{"compound": "orthorhombic HfPtSi", "space_group": "Pnma", "method": "PBE", "remark": "doubtful: it includes the strain energy of another functional's geometry", "energy of formation [eV per atom]": -1.12}
{"compound": "tetragonal Ni₉Al₃C", "space_group": "P4/mmm", "method": "LDA", "remark": "doubtful: it includes the strain energy of another functional's geometry", "energy of formation [eV per atom]": -0.38}